Within ωB97M-V//ωB97X-D3(BJ), gaseous InMe2(CH2SiMe3) (name: dimethyl(trimethylsilylmethyl)indium) (remark: not checked against measurements) is found to have a vertical ionization energy of 8.57 eV, an ionization energy (adiabatic) of 7.71 eV, an adiabatic electron affinity EA_ad of 0.41 eV and an anion vertical electron detachment energy (VEDE) of 1.13 eV.

Within CCSD(T)//ωB97X-D3(BJ), gaseous LaFCl2 (name: dichlorofluorolanthanum) is found to have a vertical ionization energy of 11.25 eV.

Within B2GP-PLYP-D3(BJ)//ωB97X-D3(BJ), gaseous NHtBu (name: tert-butylaminyl radical) (remark: not checked against measurements) is found to have a vertical ionization energy of 9.86 eV, an adiabatic ionization potential with rearrangement of the cation of 4.92 eV, an E(neutral) − E(anion) with both at the neutral equilibrium geometry of 0.58 eV and an anion vertical electron detachment energy (VEDE) of 0.81 eV.

gaseous Mg(OEt) (name: ethoxomagnesium) was studied in ωB97M-V//ωB97X-D3(BJ) (remark: not checked against measurements), where its vertical ionization energy equals 7.31 eV, its ionization energy (adiabatic) equals 7.18 eV, its E(neutral) − E(anion) with both at the neutral equilibrium geometry equals 1.16 eV, its adiabatic electron affinity EA_ad equals 1.28 eV and its anion vertical electron detachment energy (VEDE) equals 1.31 eV.

gaseous AlF (name: aluminium monofluoride) was studied in B2GP-PLYP-D3(BJ)//ωB97X-D3(BJ), where its vertical ionization energy equals 9.63 eV and its ionization energy (adiabatic) equals 9.57 eV.

gaseous RuH2(PF3)3 (name: dihydridotris(trifluorophosphine)ruthenium) was studied in PBE0-D3(BJ)//ωB97X-D3(BJ) (remark: not checked against measurements), where its vertical ionization energy equals 9.68 eV, its adiabatic ionization potential with rearrangement of the cation equals 8.02 eV, its E(neutral) − E(anion) with both at the neutral equilibrium geometry equals 1.63 eV, its adiabatic electron affinity EA_ad equals 2.27 eV and its anion vertical electron detachment energy (VEDE) equals 3.15 eV.

Within PBE0-D3(BJ)//ωB97X-D3(BJ), gaseous Si(vinyl)F2 (name: difluoro(vinyl)silicon) (remark: not checked against measurements) is found to have a vertical ionization energy of 8.82 eV, an ionization energy (adiabatic) of 7.52 eV, an E(neutral) − E(anion) with both at the neutral equilibrium geometry of 0.99 eV, an adiabatic electron affinity EA_ad of 1.64 eV and an anion vertical electron detachment energy (VEDE) of 2.31 eV.

Within ωB97M-V//ωB97X-D3(BJ), gaseous Fe(CO)4 (name: tetracarbonyliron) (remark: not checked against measurements; a ground state's spin is unsure) is found to have a vertical ionization energy of 7.89 eV.

Within CCSD(T)//ωB97X-D3(BJ), gaseous RhS2 (name: rhodium disulfide) (remark: not checked against measurements; a ground state's spin is unsure; a species has a lower, rearranged form; lacks the spin-orbit correction) is found to have a vertical ionization energy of 9.01 eV and an adiabatic electron affinity EA_ad of 2.99 eV.

Within B2GP-PLYP-D3(BJ)//ωB97X-D3(BJ), gaseous AlMe3(thf) (name: trimethyl(tetrahydrofuran)aluminium) (remark: not checked against measurements) is found to have a vertical ionization energy of 8.72 eV and an ionization energy (adiabatic) of 7.58 eV.

gaseous SiF2(NH3) (name: amminedifluorosilicon) was studied in CCSD(T)//ωB97X-D3(BJ) (remark: not checked against measurements), where its vertical ionization energy equals 8.85 eV and its ionization energy (adiabatic) equals 8.01 eV.

Within B2GP-PLYP-D3(BJ)//ωB97X-D3(BJ), gaseous AuF (name: gold monofluoride) (remark: not checked against measurements; includes a large, rough spin-orbit shift) is found to have a vertical ionization energy of 11.13 eV and an ionization energy (adiabatic) of 11.01 eV.

Within B2GP-PLYP-D3(BJ)//ωB97X-D3(BJ), gaseous BEt (name: ethylboron) is found to have a vertical ionization energy of 8.43 eV.

Within ωB97M-V//ωB97X-D3(BJ), gaseous MnBr(CO)5 (name: bromopentacarbonylmanganese) (remark: not checked against measurements; the double hybrid and the other functionals disagree) is found to have a vertical ionization energy of 8.68 eV and an E(neutral) − E(anion) with both at the neutral equilibrium geometry of 0.37 eV.

gaseous TaEt (name: ethyltantalum) was studied in B2GP-PLYP-D3(BJ)//ωB97X-D3(BJ) (remark: not checked against measurements), where its vertical ionization energy equals 6.76 eV, its adiabatic ionization potential with rearrangement of the cation equals 6.60 eV, its E(neutral) − E(anion) with both at the neutral equilibrium geometry equals 0.31 eV, its adiabatic electron affinity EA_ad equals 0.41 eV and its anion vertical electron detachment energy (VEDE) equals 0.47 eV.

Within r2SCAN-D4//ωB97X-D3(BJ), gaseous Mo(C4H6) (name: (butadiene)molybdenum) (remark: not checked against measurements; a ground state's spin is unsure) is found to have a vertical ionization energy of 5.96 eV, an ionization energy (adiabatic) of 5.71 eV, an E(neutral) − E(anion) with both at the neutral equilibrium geometry of 0.65 eV, an adiabatic electron affinity EA_ad of 0.75 eV and an anion vertical electron detachment energy (VEDE) of 0.79 eV.

Within ωB97M-V//ωB97X-D3(BJ), gaseous Ti(NHMe)(OMe)3 (name: trimethoxo(methylamido)titanium) (remark: not checked against measurements) is found to have a vertical ionization energy of 8.48 eV, an ionization energy (adiabatic) of 7.48 eV, an adiabatic electron affinity EA_ad of 0.47 eV and an anion vertical electron detachment energy (VEDE) of 1.21 eV.

Within ωB97M-V//ωB97X-D3(BJ), gaseous AsH2I (name: iodoarsine) is found to have a vertical ionization energy of 9.26 eV.

Within ωB97M-V//ωB97X-D3(BJ), gaseous HfI(NMe2) (name: (dimethylamido)iodohafnium) (remark: not checked against measurements) is found to have a vertical ionization energy of 6.82 eV, an ionization energy (adiabatic) of 6.57 eV and an adiabatic electron affinity EA_ad of 0.77 eV.

Within B2GP-PLYP-D3(BJ)//ωB97X-D3(BJ), gaseous Mo(EtCp)(CO)2(NO) (name: dicarbonyl(ethylcyclopentadienyl)(nitrosyl)molybdenum) (remark: not checked against measurements; the double hybrid and the other functionals disagree; spin-contaminated) is found to have a vertical ionization energy of 8.41 eV and an ionization energy (adiabatic) of 8.24 eV.

gaseous CHF2CH2 (name: 2,2-difluoroethyl radical) was studied in CCSD(T)//ωB97X-D3(BJ) (remark: not checked against measurements), where its vertical ionization energy equals 10.26 eV, its adiabatic ionization potential with rearrangement of the cation equals 7.61 eV, its E(neutral) − E(anion) with both at the neutral equilibrium geometry equals 0.74 eV, its adiabatic electron affinity (AEA) with the anion as a loose complex of fragments equals 1.93 eV and its vertical electron detachment energy of the weakly bound anionic fragment complex equals 4.34 eV.

Within ωB97M-V//ωB97X-D3(BJ), gaseous CoCl2(PH3) (name: dichloro(phosphine)cobalt) (remark: not checked against measurements) is found to have a vertical ionization energy of 9.59 eV, an E(neutral) − E(anion) with both at the neutral equilibrium geometry of 1.88 eV, an adiabatic electron affinity EA_ad of 2.12 eV and an anion vertical electron detachment energy (VEDE) of 2.45 eV.

gaseous CuO (name: copper monoxide) was studied in CCSD(T)//ωB97X-D3(BJ) (remark: not checked against measurements), where its vertical ionization energy equals 9.33 eV, its adiabatic electron affinity EA_ad equals 1.81 eV and its anion vertical electron detachment energy (VEDE) equals 1.79 eV.

gaseous RuCpH(CO) (name: carbonyl(cyclopentadienyl)hydridoruthenium) was studied in PBE0-D3(BJ)//ωB97X-D3(BJ) (remark: not checked against measurements), where its vertical ionization energy equals 7.62 eV, its ionization energy (adiabatic) equals 7.23 eV, its E(neutral) − E(anion) with both at the neutral equilibrium geometry equals 1.10 eV, its adiabatic electron affinity EA_ad equals 1.46 eV and its anion vertical electron detachment energy (VEDE) equals 1.80 eV.

gaseous Rh(CO)4 (name: tetracarbonylrhodium) was studied in ωB97M-V//ωB97X-D3(BJ) (remark: not checked against measurements), where its vertical ionization energy equals 7.34 eV, its ionization energy (adiabatic) equals 6.41 eV, its E(neutral) − E(anion) with both at the neutral equilibrium geometry equals 1.89 eV, its adiabatic electron affinity EA_ad equals 2.56 eV and its anion vertical electron detachment energy (VEDE) equals 3.34 eV.

gaseous InHEt2 (name: diethylhydridoindium) was studied in CCSD(T)//ωB97X-D3(BJ) (remark: not checked against measurements), where its vertical ionization energy equals 8.70 eV, its ionization energy (adiabatic) equals 7.84 eV, its adiabatic electron affinity EA_ad equals 0.40 eV and its anion vertical electron detachment energy (VEDE) equals 1.06 eV.

Within B2GP-PLYP-D3(BJ)//ωB97X-D3(BJ), gaseous In(AsH3) (name: (arsine)indium) (remark: not checked against measurements) is found to have a vertical ionization energy of 5.26 eV, an ionization energy (adiabatic) of 5.17 eV, an E(neutral) − E(anion) with both at the neutral equilibrium geometry of 0.26 eV, an adiabatic electron affinity EA_ad of 0.37 eV and an anion vertical electron detachment energy (VEDE) of 0.37 eV.

gaseous TaEtCl (name: chloro(ethyl)tantalum) was studied in B2GP-PLYP-D3(BJ)//ωB97X-D3(BJ) (remark: not checked against measurements; a ground state's spin is unsure), where its vertical ionization energy equals 7.21 eV, its adiabatic ionization potential with rearrangement of the cation equals 6.93 eV, its E(neutral) − E(anion) with both at the neutral equilibrium geometry equals 0.74 eV, its adiabatic electron affinity EA_ad equals 0.75 eV and its anion vertical electron detachment energy (VEDE) equals 1.25 eV.

gaseous B(CF3)2 (name: bis(trifluoromethyl)boron) was studied in r2SCAN-D4//ωB97X-D3(BJ) (remark: not checked against measurements), where its vertical ionization energy equals 10.44 eV, its adiabatic ionization potential with rearrangement of the cation equals 5.79 eV and its E(neutral) − E(anion) with both at the neutral equilibrium geometry equals 1.76 eV.

Within CCSD(T)//ωB97X-D3(BJ), gaseous GeF(OH) (name: fluoro(hydroxo)germanium) (remark: not checked against measurements) is found to have a vertical ionization energy of 11.26 eV, an ionization energy (adiabatic) of 10.65 eV, an E(neutral) − E(anion) with both at the neutral equilibrium geometry of 0.17 eV, an adiabatic electron affinity EA_ad of 0.36 eV and an anion vertical electron detachment energy (VEDE) of 0.56 eV.

Within ωB97M-V//ωB97X-D3(BJ), gaseous Sr(allyl) (name: (allyl)strontium) (remark: not checked against measurements) is found to have a vertical ionization energy of 4.92 eV, an ionization energy (adiabatic) of 4.87 eV, an E(neutral) − E(anion) with both at the neutral equilibrium geometry of 0.75 eV, an adiabatic electron affinity EA_ad of 0.85 eV and an anion vertical electron detachment energy (VEDE) of 0.87 eV.

gaseous InMe(NiPr2) (name: (diisopropylamido)(methyl)indium) was studied in B2GP-PLYP-D3(BJ)//ωB97X-D3(BJ) (remark: not checked against measurements), where its vertical ionization energy equals 6.68 eV, its ionization energy (adiabatic) equals 5.49 eV, its E(neutral) − E(anion) with both at the neutral equilibrium geometry equals 0.97 eV, its adiabatic electron affinity EA_ad equals 1.57 eV and its anion vertical electron detachment energy (VEDE) equals 1.82 eV.